Y12Cu6Sn (space group Im-3); r2SCAN meta-GGA; density of electronic states at ε_F 0.75 per eV per atom
B20 NiSi (space group P213); r2SCAN meta-GGA; ε_2^inter(3 eV) 10; ε_2^inter(5 eV) 12
NaYS₂ (space group R3̄m); r2SCAN meta-GGA; mean net atomic charge of Na from Bader analysis 0.87 e; mean net atomic charge of Y from Bader analysis 2.04 e; mean net atomic charge of S from Bader analysis -1.45 e
BaAg2SiSe2S2 (space group C2); HSE06 hybrid DFT; calculated smallest valence-to-conduction band separation at the same k-point 1.84 eV; calculated band gap in the presence of spin-orbit coupling 1.60 eV
CaRh₂ (space group Fd3̄m); r2SCAN meta-GGA; incompressibility 137 GPa
Y₂WIr₃ (space group P6₃/mmc); r2SCAN meta-GGA; resistivity × MFP, worst axis 19.9 ×10⁻¹⁶ Ω m²
Zr₃Ni₂Si₄ (space group C2/m); r2SCAN meta-GGA; elastic shear modulus 91.5 GPa; elastic modulus 232 GPa; Poisson's coefficient ν 0.27; ρ_calc 6.06 g/cc; bulk modulus under hydrostatic loading 165 GPa; Ranganathan–Ostoja-Starzewski anisotropy index 0.20
Nb₃S₄ (space group P6₃/m); r2SCAN meta-GGA; electron occupation of the 4d subshell per niobium atom 4.2; mean energy of the filled niobium 4d states measured from the Fermi level -3.03 eV; electron occupation of the 3p subshell per sulfur atom 4.4; mean energy of the filled sulfur 3p states measured from the Fermi level -4.35 eV
Mn₂Ni₃Pt₃ (space group Pmmm); r2SCAN meta-GGA; density of electronic states at ε_F 0.52 per eV per atom
K₂CeAlSi₄O₁₂ (space group C2/c); r2SCAN+U; dE_g/dP -2.6 meV/GPa; calculated derivative of the band gap with respect to ln V 0.12 eV; calculated rate of change of the minimum vertical gap with the natural logarithm of volume 0.12 eV; logarithmic derivative of the magnetic moment with respect to volume 0.02; bulk modulus under hydrostatic loading 47.7 GPa
LaGa₃Ge (space group Cmcm); r2SCAN meta-GGA; color coordinate L* 84; a* 1; CIELAB b* -1; chroma (C*_ab) 1
Cu₂MnSiS₄ (space group I4̄2m); r2SCAN meta-GGA; magnetic moment per atom 0.00 μ_B/atom
TaWB2 (space group Amm2); r2SCAN meta-GGA (remark: metallic, and in good metals electrons carry most of the heat); Pugh's ductility index (B/G) 1.53; longitudinal sound velocity 6.44 km s⁻¹; v_t 3.81 km s⁻¹; mean sound speed 4.22 km s⁻¹; Debye temperature θ_D 569 K; κ_ph,min 1.6 W/mK
C₁₅H₂₂AlNO (space group P1̄); r2SCAN+rVV10; mean atomic volume 8.8 A^3/atom
KCdAsF6 (space group P312); r2SCAN meta-GGA; mean atomic volume 17.6 A^3/atom
RaCe2VO5 (space group Immm); r2SCAN+U; energy above the hull (EAH) 9 meV/atom; ρ_calc 7.55 g/cc